- amorphous SiO2 with one OH group to six Si (modelled as Si36O75H6), reaction Si-O + H2O → Si-OH + H-O of one molecule with one Si-O bond, at one 1.62 Å bond picked for a low product, with the attacked Si bonded to 4 O, and the leaving O to 2 Si at an angle of 152° to the bond: transition-state theory on r2SCAN+rVV10 (remark: not checked against measurements; the glass is a bond-switching model; no tunnelling or back reaction) log10 of the pre-exponential factor in s⁻¹ at 25 °C, including the zero-point contribution 13.4, log10(k/s⁻¹) at 400 °C, with the molecule already next to the bond -0.2, log10 of the number of reactions per bond per second at 400 °C when equilibrated with the gas at 1 bar -2.0, log10 of the pre-exponential factor in s⁻¹ at 400 °C, including the zero-point contribution 12.2, log10(k/s⁻¹) at 900 °C, with the molecule already next to the bond 4.7, log10 of the number of reactions per bond per second at 900 °C when equilibrated with the gas at 1 bar 0.8
- hydrogenated amorphous silicon carbide (SiC:H) with 42% H (modelled as Si40C44H60), reaction Si-C + HF → Si-F + H-C of one molecule with one Si-C bond, at one 1.89 Å bond picked as typical, with the attacked Si bonded to 4 C, and the leaving C to 2 H and 2 Si at angles of 105°, 107° and 115° to the bond: transition-state theory on r2SCAN+rVV10 (remark: not checked against measurements; the glass is a bond-switching model; the highest of 2 saddles; a higher saddle may lie on the way; no tunnelling or back reaction) log10 of the pre-exponential factor in s⁻¹ at 900 °C, including the zero-point contribution 12.2
- borophosphosilicate glass with three B and two P to 14 Si (modelled as Si28B6P4O75), reaction B-O + H2 → B-H + H-O of one molecule with one B-O bond, at one 1.35 Å bond picked for a low transition state, with the attacked B bonded to 3 O, and the leaving O to 1 B and 1 Si at an angle of 134° to the bond: transition-state theory on r2SCAN+rVV10 (remark: not checked against measurements; the glass is a bond-switching model; the highest of 2 saddles; the attacked bond doesn't fully break; no tunnelling or back reaction) log10 of the pre-exponential factor in s⁻¹ at 900 °C, including the zero-point contribution 12.2
- hydrogenated a-SiCN containing 39 atom % H (Si₃₆N₂₂C₂₈H₅₄ supercell), reaction Si-H + HBr → Si-Br + H2 of one molecule with one Si-H bond, at a representative 1.5 Å Si–H bond, with the attacked Si coordinated by 1 H, 1 N and 2 C, and the leaving H by 1 Si: transition-state theory on r2SCAN+rVV10 (remark: not checked against measurements; the glass is a bond-switching model; no tunnelling or back reaction) log10 of the pre-exponential factor in s⁻¹ at 25 °C, including the zero-point contribution 13.5, log10(k/s⁻¹) at 400 °C, with the molecule already next to the bond 4.4, log10 of the number of reactions per bond per second at 400 °C when equilibrated with the gas at 1 bar 1.0, log10 of the pre-exponential factor in s⁻¹ at 400 °C, including the zero-point contribution 13.5, log10(k/s⁻¹) at 900 °C, with the molecule already next to the bond 8.3, log10 of the number of reactions per bond per second at 900 °C when equilibrated with the gas at 1 bar 3.7
- low-k organosilicate glass (SiCOH) with a 1:1 CH3:Si ratio (Si₂₂C₂₂O₃₃H₆₆ supercell), reaction Si-O + HCl → Si-Cl + H-O of one molecule with one Si-O bond, local geometry of one 1.65 Å bond selected for low product-state energy: target Si linked to 3 O and 1 C, outgoing O to 2 Si with a bridging angle of 128°: transition-state theory on r2SCAN+rVV10 (remark: not checked against measurements; the glass is a bond-switching model; rough, as the saddle's unstable mode wasn't resolved; no tunnelling or back reaction) log10 of the pre-exponential factor in s⁻¹ at 25 °C, including the zero-point contribution 11.0, log10(k/s⁻¹) at 400 °C, with the molecule already next to the bond 1.9, log10 of the number of reactions per bond per second at 400 °C when equilibrated with the gas at 1 bar -3.5, log10 of the pre-exponential factor in s⁻¹ at 400 °C, including the zero-point contribution 11.5, log10(k/s⁻¹) at 900 °C, with the molecule already next to the bond 6.2, log10 of the number of reactions per bond per second at 900 °C when equilibrated with the gas at 1 bar 0.3
- bond-switch-generated a-SiO₂ of normal density, reaction Si-O + NH3 → Si-NH2 + H-O of one molecule with one Si-O bond, scission of a representative 1.62 Å bond, with 4 O around the attacked silicon and 2 Si subtending 157° at the leaving oxygen: transition-state theory on r2SCAN+rVV10 (remark: not checked against measurements; the glass is a bond-switching model; no tunnelling or back reaction) log10 of the pre-exponential factor in s⁻¹ at 25 °C, including the zero-point contribution 13.2, log10(k/s⁻¹) at 400 °C, with the molecule already next to the bond -4.3, log10 of the number of reactions per bond per second at 400 °C when equilibrated with the gas at 1 bar -10.6, log10 of the pre-exponential factor in s⁻¹ at 400 °C, including the zero-point contribution 12.4, log10(k/s⁻¹) at 900 °C, with the molecule already next to the bond 2.6, log10 of the number of reactions per bond per second at 900 °C when equilibrated with the gas at 1 bar -4.1
- Si₃₆F₈O₆₈ model of FSG (SiOF) containing 7 atom % F, reaction Si-F + HF → Si-F + HF of one molecule with one Si-F bond, one representative scissile bond of 1.59 Å, first coordination shells: 1 F and 3 O around the attacked Si, 1 Si around the leaving F: transition-state theory on r2SCAN+rVV10 (remark: not checked against measurements; the glass is a bond-switching model; no tunnelling or back reaction) log10 of the pre-exponential factor in s⁻¹ at 25 °C, including the zero-point contribution 12.7, log10(k/s⁻¹) at 400 °C, with the molecule already next to the bond -0.2, log10 of the number of reactions per bond per second at 400 °C when equilibrated with the gas at 1 bar -2.8, log10 of the pre-exponential factor in s⁻¹ at 400 °C, including the zero-point contribution 11.9, log10(k/s⁻¹) at 900 °C, with the molecule already next to the bond 4.6, log10 of the number of reactions per bond per second at 900 °C when equilibrated with the gas at 1 bar 0.8
- amorphous carbon-doped silicon oxide (SiCOH) with a methyl/Si molar ratio of two thirds (represented by Si₂₇C₁₈O₄₅H₅₄), reaction Si-O + H2 → Si-H + H-O of one molecule with one Si-O bond, attack at the Si of one SiO3C1 unit, 1.64 Å bond picked for low saddle-point energy, leaving O shared by 2 Si with a bridging angle of 127°: transition-state theory on r2SCAN+rVV10 (remark: not checked against measurements; the glass is a bond-switching model; no tunnelling or back reaction) log10 of the pre-exponential factor in s⁻¹ at 25 °C, including the zero-point contribution 11.1, log10(k/s⁻¹) at 400 °C, with the molecule already next to the bond -6.8, log10 of the number of reactions per bond per second at 400 °C when equilibrated with the gas at 1 bar -11.9, log10 of the pre-exponential factor in s⁻¹ at 400 °C, including the zero-point contribution 11.0, log10(k/s⁻¹) at 900 °C, with the molecule already next to the bond 0.6, log10 of the number of reactions per bond per second at 900 °C when equilibrated with the gas at 1 bar -4.0
- amorphous SiOCN with 11 at.% H (Si₄₀O₄₀N₁₈C₁₀H₁₄ model), reaction Si-C + NH3 → Si-NH2 + H-C of one molecule with one Si-C bond, Si–C scission at a site chosen as representative, 1.88 Å bond, target Si bound to 2 O, 1 N and 1 C, leaving-group C to 2 H and 2 Si at 106°, 106° and 129° to the cleaved bond: transition-state theory on r2SCAN+rVV10 (remark: not checked against measurements; the glass is a bond-switching model; no tunnelling or back reaction) log10 of the pre-exponential factor in s⁻¹ at 25 °C, including the zero-point contribution 14.3, log10(k/s⁻¹) at 400 °C, with the molecule already next to the bond -3.1, log10 of the number of reactions per bond per second at 400 °C when equilibrated with the gas at 1 bar -10.5, log10 of the pre-exponential factor in s⁻¹ at 400 °C, including the zero-point contribution 13.1, log10(k/s⁻¹) at 900 °C, with the molecule already next to the bond 3.5, log10 of the number of reactions per bond per second at 900 °C when equilibrated with the gas at 1 bar -3.7
- vitreous HfSiO₄, reaction Si-O + H2 → Si-H + H-O of one molecule with one Si-O bond, scission of a representative 1.61 Å bond, with 4 O around the attacked silicon and 2 Si subtending 136° at the leaving oxygen: transition-state theory on r2SCAN+rVV10 (remark: not checked against measurements; a learned potential made the glass; the highest of 2 saddles; the attacked bond doesn't fully break; a higher saddle may lie on the way; no tunnelling or back reaction) log10 of the pre-exponential factor in s⁻¹ at 25 °C, including the zero-point contribution 11.0, log10 of the pre-exponential factor in s⁻¹ at 400 °C, including the zero-point contribution 10.9, log10 of the pre-exponential factor in s⁻¹ at 900 °C, including the zero-point contribution 10.8
- phosphosilicate glass (PSG) with P:Si = 1:8 (Si₃₂P₄O₇₄ model), reaction P-O + HCl → P-Cl + H-O of one molecule with one P-O bond, one representative bond, r = 1.57 Å, attacked atom P (neighbors O ×4), leaving atom O (neighbors P ×1, Si ×1, bond angle 134°): transition-state theory on r2SCAN+rVV10 (remark: not checked against measurements; the glass is a bond-switching model; rough, as the saddle's unstable mode wasn't resolved; no tunnelling or back reaction) log10 of the pre-exponential factor in s⁻¹ at 25 °C, including the zero-point contribution 10.9, log10(k/s⁻¹) at 400 °C, with the molecule already next to the bond -8.0, log10 of the number of reactions per bond per second at 400 °C when equilibrated with the gas at 1 bar -11.8, log10 of the pre-exponential factor in s⁻¹ at 400 °C, including the zero-point contribution 11.4, log10(k/s⁻¹) at 900 °C, with the molecule already next to the bond 0.4, log10 of the number of reactions per bond per second at 900 °C when equilibrated with the gas at 1 bar -4.4
- vitreous GeO₂, reaction Ge-O + HF → Ge-F + H-O of one molecule with one Ge-O bond, breaking one 1.76 Å bond, chosen for its low saddle-point energy, between an attacked Ge with 4 O ligands and a leaving O linking 2 Ge at an angle of 110°: transition-state theory on r2SCAN+rVV10 (remark: not checked against measurements; a learned potential made the glass; other bonds change too; the attacked bond doesn't fully break; no tunnelling or back reaction) log10 of the pre-exponential factor in s⁻¹ at 25 °C, including the zero-point contribution 14.0, log10(k/s⁻¹) at 400 °C, with the molecule already next to the bond 8.7, log10 of the number of reactions per bond per second at 400 °C when equilibrated with the gas at 1 bar 6.2, log10 of the pre-exponential factor in s⁻¹ at 400 °C, including the zero-point contribution 13.4, log10(k/s⁻¹) at 900 °C, with the molecule already next to the bond 10.6, log10 of the number of reactions per bond per second at 900 °C when equilibrated with the gas at 1 bar 6.0
- SiN:H (Si-rich, amorphous, H content 13 at.%, model Si₅₂N₅₆H₁₆), reaction Si-N + H2 → Si-H + H-N of one molecule with one Si-N bond, at one 1.79 Å bond picked for a low product, with the attacked Si bonded to 3 N and 1 Si, and the leaving N to 3 Si at angles of 111° and 128° to the bond: transition-state theory on r2SCAN+rVV10 (remark: not checked against measurements; the glass is a bond-switching model; no tunnelling or back reaction) log10 of the pre-exponential factor in s⁻¹ at 25 °C, including the zero-point contribution 12.9, log10(k/s⁻¹) at 400 °C, with the molecule already next to the bond -0.2, log10 of the number of reactions per bond per second at 400 °C when equilibrated with the gas at 1 bar -7.6, log10 of the pre-exponential factor in s⁻¹ at 400 °C, including the zero-point contribution 12.5, log10(k/s⁻¹) at 900 °C, with the molecule already next to the bond 5.0, log10 of the number of reactions per bond per second at 900 °C when equilibrated with the gas at 1 bar -1.6
- SiOₓ glass (x = 1.75, simulated as Si₄₀O₇₀), reaction Si-Si + HF → Si-F + H-Si of one molecule with one Si-Si bond, at one 2.35 Å bond picked for a low product, with the attacked Si bonded to 3 O and 1 Si, and the leaving Si to 3 O and 1 Si at angles of 106°, 111° and 113° to the bond: transition-state theory on r2SCAN+rVV10 (remark: not checked against measurements; the glass is a bond-switching model; other bonds change too; no tunnelling or back reaction) log10 of the pre-exponential factor in s⁻¹ at 25 °C, including the zero-point contribution 13.6, log10(k/s⁻¹) at 400 °C, with the molecule already next to the bond 0.2, log10 of the number of reactions per bond per second at 400 °C when equilibrated with the gas at 1 bar -2.8, log10 of the pre-exponential factor in s⁻¹ at 400 °C, including the zero-point contribution 12.7, log10(k/s⁻¹) at 900 °C, with the molecule already next to the bond 5.2, log10 of the number of reactions per bond per second at 900 °C when equilibrated with the gas at 1 bar 0.9
- SiOₓ glass (x = 1.5, simulated as Si₄₄O₆₆), reaction Si-Si + H2O → Si-OH + H-Si of one molecule with one Si-Si bond, at one 2.41 Å bond picked for a low transition state, with the attacked Si bonded to 2 O and 2 Si, and the leaving Si to 4 Si at angles of 97°, 118° and 121° to the bond: transition-state theory on r2SCAN+rVV10 (remark: not checked against measurements; the glass is a bond-switching model; no tunnelling or back reaction) log10 of the pre-exponential factor in s⁻¹ at 25 °C, including the zero-point contribution 14.6, log10(k/s⁻¹) at 400 °C, with the molecule already next to the bond 4.1, log10 of the number of reactions per bond per second at 400 °C when equilibrated with the gas at 1 bar -3.5, log10 of the pre-exponential factor in s⁻¹ at 400 °C, including the zero-point contribution 13.2, log10(k/s⁻¹) at 900 °C, with the molecule already next to the bond 7.5, log10 of the number of reactions per bond per second at 900 °C when equilibrated with the gas at 1 bar 0.1
- OSG (SiCOH) with a Si-CH₂-Si to Si-O-Si ratio of 1:3 (Si₃₂C₁₆O₄₈H₃₂ cell), reaction Si-C + H2 → Si-H + H-C of one molecule with one Si-C bond, single typical site: bond length 1.87 Å, Si under attack with 1 O and 3 C neighbors, departing C with 2 H and 2 Si neighbors and angles to the bond of 109°, 110° and 116°: transition-state theory on r2SCAN+rVV10 (remark: not checked against measurements; the glass is a bond-switching model; other bonds change too; no tunnelling or back reaction) log10 of the pre-exponential factor in s⁻¹ at 25 °C, including the zero-point contribution 10.0, log10(k/s⁻¹) at 400 °C, with the molecule already next to the bond -13.4, log10 of the number of reactions per bond per second at 400 °C when equilibrated with the gas at 1 bar -17.0, log10 of the pre-exponential factor in s⁻¹ at 400 °C, including the zero-point contribution 10.1, log10(k/s⁻¹) at 900 °C, with the molecule already next to the bond -3.5, log10 of the number of reactions per bond per second at 900 °C when equilibrated with the gas at 1 bar -7.0
- vitreous AlN, reaction Al-N + H2 → Al-H + H-N of one molecule with one Al-N bond, for one 1.9 Å bond chosen as representative, with 4 N around the Al under attack and 4 Al around the leaving N, at 112°, 116° and 121° to the bond: transition-state theory on r2SCAN+rVV10 (remark: not checked against measurements; a learned potential made the glass; the attacked bond doesn't fully break; no tunnelling or back reaction) log10 of the pre-exponential factor in s⁻¹ at 25 °C, including the zero-point contribution 13.8, log10 of the pre-exponential factor in s⁻¹ at 400 °C, including the zero-point contribution 13.3, log10 of the pre-exponential factor in s⁻¹ at 900 °C, including the zero-point contribution 13.1
- amorphous sp²-BN, reaction B-N + HF → B-F + H-N of one molecule with one B-N bond, representative scissile bond of 1.46 Å, attacked B center 3-fold coordinated by N, departing N 3-fold by B, angled 121° and 129° from that bond: transition-state theory on r2SCAN+rVV10 (remark: not checked against measurements; the glass is a bond-switching model; no tunnelling or back reaction) log10 of the pre-exponential factor in s⁻¹ at 900 °C, including the zero-point contribution 12.4
- vitreous InGaZnO₄, reaction In-O + H2O → In-OH + H-O of one molecule with one In-O bond, for one 2.19 Å bond chosen as representative, with 6 O around the In under attack and 4 In around the leaving O, at 108°, 112° and 139° to the bond: transition-state theory on r2SCAN+rVV10 (remark: not checked against measurements; a learned potential made the glass; other bonds change too; includes the molecule's move from another atom, where it may react more easily; the attacked bond doesn't fully break; no tunnelling or back reaction) log10 of the pre-exponential factor in s⁻¹ at 25 °C, including the zero-point contribution 14.6, log10 of the pre-exponential factor in s⁻¹ at 400 °C, including the zero-point contribution 13.8, log10 of the pre-exponential factor in s⁻¹ at 900 °C, including the zero-point contribution 13.6
- borosilicate glass with an atomic ratio B:Si = 4:15 (modeled as Si₃₀B₈O₇₂), reaction Si-O + HF → Si-F + H-O of one molecule with one Si-O bond, scission of a representative 1.63 Å bond, with 4 O around the attacked silicon and 2 Si subtending 124° at the leaving oxygen: transition-state theory on r2SCAN+rVV10 (remark: not checked against measurements; the glass is a bond-switching model; the highest of 2 saddles; no tunnelling or back reaction) log10 of the pre-exponential factor in s⁻¹ at 25 °C, including the zero-point contribution 12.8, log10(k/s⁻¹) at 400 °C, with the molecule already next to the bond 2.0, log10 of the number of reactions per bond per second at 400 °C when equilibrated with the gas at 1 bar -1.7, log10 of the pre-exponential factor in s⁻¹ at 400 °C, including the zero-point contribution 12.2, log10(k/s⁻¹) at 900 °C, with the molecule already next to the bond 6.1, log10 of the number of reactions per bond per second at 900 °C when equilibrated with the gas at 1 bar 1.4
- vitreous Si₂N₂O, reaction Si-O + H2 → Si-H + H-O of one molecule with one Si-O bond, local geometry of one 1.68 Å bond selected for low product-state energy: target Si linked to 3 O and 1 N, outgoing O to 2 Si with a bridging angle of 89°: transition-state theory on r2SCAN+rVV10 (remark: not checked against measurements; a learned potential made the glass; no tunnelling or back reaction) log10 of the pre-exponential factor in s⁻¹ at 25 °C, including the zero-point contribution 13.0, log10(k/s⁻¹) at 400 °C, with the molecule already next to the bond -2.4, log10 of the number of reactions per bond per second at 400 °C when equilibrated with the gas at 1 bar -11.2, log10 of the pre-exponential factor in s⁻¹ at 400 °C, including the zero-point contribution 12.6, log10(k/s⁻¹) at 900 °C, with the molecule already next to the bond 3.8, log10 of the number of reactions per bond per second at 900 °C when equilibrated with the gas at 1 bar -3.6
- amorphous Si₄₂C₁₀O₆₄ cell representing H-free SiOC with 9 at.% C, reaction Si-C + HF → Si-F + H-C of one molecule with one Si-C bond, one site selected for low TS energy, d(Si–C) = 2.05 Å, attacked Si with 2 O and 2 C neighbors, leaving C with 4 Si, ∠Si–C–Si = 100°, 101°, 113° from the attacked bond: transition-state theory on r2SCAN+rVV10 (remark: not checked against measurements; the glass is a bond-switching model; no tunnelling or back reaction) log10 of the pre-exponential factor in s⁻¹ at 900 °C, including the zero-point contribution 12.0
- amorphous Hf2Si2O5N2, reaction Hf-N + NH3 → Hf-NH2 + H-N of one molecule with one Hf-N bond, at one 2 Å bond picked as typical, with the attacked Hf bonded to 5 O and 1 N, and the leaving N to 2 Si and 1 Hf at angles of 100° and 139° to the bond: transition-state theory on r2SCAN+rVV10 (remark: not checked against measurements; a learned potential made the glass; other bonds change too; includes the molecule's move from another atom, where it may react more easily; the attacked bond doesn't fully break; a higher saddle may lie on the way; no tunnelling or back reaction) log10 of the pre-exponential factor in s⁻¹ at 25 °C, including the zero-point contribution 14.8, log10 of the pre-exponential factor in s⁻¹ at 400 °C, including the zero-point contribution 13.7, log10 of the pre-exponential factor in s⁻¹ at 900 °C, including the zero-point contribution 13.4
- amorphous Sc2O3, reaction Sc-O + H2O → Sc-OH + H-O of one molecule with one Sc-O bond, at one 2.14 Å bond picked as typical, with the attacked Sc bonded to 6 O, and the leaving O to 4 Sc at angles of 97°, 98° and 118° to the bond: transition-state theory on r2SCAN+rVV10 (remark: not checked against measurements; a learned potential made the glass; other bonds change too; rough, as the saddle's unstable mode wasn't resolved; the attacked bond doesn't fully break; no tunnelling or back reaction) log10 of the pre-exponential factor in s⁻¹ at 25 °C, including the zero-point contribution 13.8, log10 of the pre-exponential factor in s⁻¹ at 400 °C, including the zero-point contribution 13.5, log10 of the pre-exponential factor in s⁻¹ at 900 °C, including the zero-point contribution 13.4
- organosilicate glass (SiCOH) with one methyl group to three Si (modelled as Si30C10O55H30), reaction Si-O + H2 → Si-H + H-O of one molecule with one Si-O bond, at one 1.6 Å bond picked as typical, with the attacked Si bonded to 4 O, and the leaving O to 2 Si at an angle of 164° to the bond: transition-state theory on r2SCAN+rVV10 (remark: not checked against measurements; the glass is a bond-switching model; no tunnelling or back reaction) log10 of the pre-exponential factor in s⁻¹ at 900 °C, including the zero-point contribution 10.8
- amorphous SiBCN with 8 at.% H (Si₂₈B₂₄N₅₄C₈H₁₀ model), reaction B-C + H2 → B-H + H-C of one molecule with one B-C bond, at one 1.42 Å bond picked for a low product, with the attacked B bonded to 1 N and 1 C, and the leaving C to 1 B and 2 Si at angles of 117° and 125° to the bond: transition-state theory on r2SCAN+rVV10 (remark: not checked against measurements; the glass is a bond-switching model; other bonds change too; the attacked bond doesn't fully break; no tunnelling or back reaction) log10 of the pre-exponential factor in s⁻¹ at 25 °C, including the zero-point contribution 10.3, log10 of the pre-exponential factor in s⁻¹ at 400 °C, including the zero-point contribution 10.2, log10 of the pre-exponential factor in s⁻¹ at 900 °C, including the zero-point contribution 10.1
- vitreous Ta₃N₅, reaction Ta-N + H2O → Ta-OH + H-N of one molecule with one Ta-N bond, for one 2.09 Å bond chosen as representative, with 5 N around the Ta under attack and 4 Ta around the leaving N, at 97°, 99° and 148° to the bond: transition-state theory on r2SCAN+rVV10 (remark: not checked against measurements; a learned potential made the glass; other bonds change too; the attacked bond doesn't fully break; no tunnelling or back reaction) log10 of the pre-exponential factor in s⁻¹ at 25 °C, including the zero-point contribution 14.7, log10 of the pre-exponential factor in s⁻¹ at 400 °C, including the zero-point contribution 13.8, log10 of the pre-exponential factor in s⁻¹ at 900 °C, including the zero-point contribution 13.6
- vitreous TiO₂, reaction Ti-O + NH3 → Ti-NH2 + H-O of one molecule with one Ti-O bond, scission of a representative 1.82 Å bond, with 5 O around the attacked titanium and 2 Ti subtending 146° at the leaving oxygen: transition-state theory on r2SCAN+rVV10 (remark: not checked against measurements; a learned potential made the glass; other bonds change too; the attacked bond doesn't fully break; no tunnelling or back reaction) log10 of the pre-exponential factor in s⁻¹ at 25 °C, including the zero-point contribution 15.1, log10 of the pre-exponential factor in s⁻¹ at 400 °C, including the zero-point contribution 13.8, log10 of the pre-exponential factor in s⁻¹ at 900 °C, including the zero-point contribution 13.5
- hydrogenated a-SiCN containing 21 atom % H (Si₄₆N₃₂C₂₆H₂₈ supercell), reaction Si-H + H2O → Si-OH + H2 of one molecule with one Si-H bond, at a representative 1.48 Å Si–H bond, with the attacked Si coordinated by 1 H, 1 N and 2 C, and the leaving H by 1 Si: transition-state theory on r2SCAN+rVV10 (remark: not checked against measurements; the glass is a bond-switching model; no tunnelling or back reaction) log10 of the pre-exponential factor in s⁻¹ at 25 °C, including the zero-point contribution 13.2, log10 of the pre-exponential factor in s⁻¹ at 400 °C, including the zero-point contribution 12.2, log10 of the pre-exponential factor in s⁻¹ at 900 °C, including the zero-point contribution 11.8
- amorphous SrTiO3, reaction Sr-O + H2O → Sr-OH + H-O of one molecule with one Sr-O bond, at one 2.41 Å bond picked for a low product, with the attacked Sr bonded to 7 O, and the leaving O to 1 Ti and 3 Sr at angles of 98°, 112° and 116° to the bond: transition-state theory on r2SCAN+rVV10 (remark: not checked against measurements; a learned potential made the glass; other bonds change too; the attacked bond doesn't fully break; no tunnelling or back reaction) log10 of the pre-exponential factor in s⁻¹ at 25 °C, including the zero-point contribution 13.4, log10 of the pre-exponential factor in s⁻¹ at 400 °C, including the zero-point contribution 13.1, log10 of the pre-exponential factor in s⁻¹ at 900 °C, including the zero-point contribution 13.1
- amorphous MgAl2O4, reaction Mg-O + H2O → Mg-OH + H-O of one molecule with one Mg-O bond, at one 2.08 Å bond picked as typical, with the attacked Mg bonded to 5 O, and the leaving O to 1 Al and 3 Mg at angles of 89°, 109° and 128° to the bond: transition-state theory on r2SCAN+rVV10 (remark: not checked against measurements; a learned potential made the glass; other bonds change too; includes the molecule's move from another atom, where it may react more easily; no tunnelling or back reaction) log10 of the pre-exponential factor in s⁻¹ at 25 °C, including the zero-point contribution 14.6, log10 of the pre-exponential factor in s⁻¹ at 400 °C, including the zero-point contribution 13.7, log10 of the pre-exponential factor in s⁻¹ at 900 °C, including the zero-point contribution 13.4
- hydrogenated amorphous silicon, with 10% H (modelled as H12Si108), reaction Si-Si + HF → Si-F + H-Si of one molecule with one Si-Si bond, at one 2.36 Å bond picked as typical, with the attacked Si bonded to 4 Si, and the leaving Si to 4 Si at angles of 88°, 102° and 111° to the bond: transition-state theory on r2SCAN+rVV10 (remark: not checked against measurements; a learned potential made the glass; the highest of 2 saddles; no tunnelling or back reaction) log10 of the pre-exponential factor in s⁻¹ at 25 °C, including the zero-point contribution 15.1, log10(k/s⁻¹) at 400 °C, with the molecule already next to the bond 6.5, log10 of the pre-exponential factor in s⁻¹ at 400 °C, including the zero-point contribution 14.0, log10(k/s⁻¹) at 900 °C, with the molecule already next to the bond 9.4, log10 of the pre-exponential factor in s⁻¹ at 900 °C, including the zero-point contribution 13.7